First-principles data

* Zr6B2CS3 (P-1, no. 2), neutral antisite C on the B sublattice (CB), 36-atom cell: r2SCAN average DOS within approximately ±0.4 eV of the Fermi level 0.309 states/eV per atom
* Mg3SeTe2 (Cc, no. 9), (010) facet, 13.3 Å film: HSEsol calculated band gap 3.16 eV
* SrAu2SiSe4 (I222, no. 23), (010) facet, 11.6 Å film: PBEsol EA 3.95 eV
* Mg3Sc3Rh2 intermetallic (P-62m, no. 189), Lu replacing Sc (LuSc), 1 in 9: r2SCAN substitution energy 0.12 eV
* Pt2PdIn4 (R-3m), (10-11) surface, 7.2 Å film: r2SCAN surface formation energy 0.81 J m⁻²
* In2MnTi2S6 (C2/m): PBEsol mean atomic volume 19.8 A^3/atom
* SnAs (tin arsenide) (R3m, no. 160), isolated sheet, 2 layers: r²SCAN+D3(BJ) calculated minimum direct band gap 0.958 eV
* Nb2Ir2GaSb (niobium iridium gallium antimonide) (I-42d, no. 122): PBEsol+DMFT highest long-lived on-site d-electron moment in the paramagnetic (PM) phase 0.000 μ_B, maximum equal-time d-shell moment 1.695 μ_B
* Co4Pd3 (P3m1): HSE06 (remark: doubtful: it includes the strain energy of another functional's geometry) formation enthalpy -0.14 eV per atom
* MgCd5S5Se (P3m1), I substituting for Se, 1 in 4: r2SCAN unit-cell edge length a 4.186 Å, unit-cell parameter c 20.53 Å, mean distance between the dopant and its 4 nearest neighbours 2.985 Å, relative change in volume per atom 1.799 %
* CsLiMgS2 (I-4m2), (100) surface, 6.2 Å film: HSE06 calculated minimum direct band gap 2.556 eV
* PdRh2Se4 (I41/amd), neutral Rh vacancy, 28-atom cell: OFR2 average DOS within approximately ±0.4 eV of the Fermi level 0.598 states/eV per atom
* HfCrSi (hafnium chromium silicide) (Pnma, no. 62), (100) facet, 13.3 Å film: PBEsol vacuum work function 3.35 eV
* kesterite Cu2ZnSnS4, I replacing S (IS), 1 in 16: PBEsol substitution energy 1.05 eV
* Mg4GaSn (P4/mmm), (101) surface, 7.6 Å film: r²SCAN+D3(BJ)-ATM surface formation energy 0.72 J m⁻²
* Fe3S (iron sulfide) (I-4, no. 82): HSE06 (remark: doubtful: it includes the strain energy of another functional's geometry) formation enthalpy 0.06 eV per atom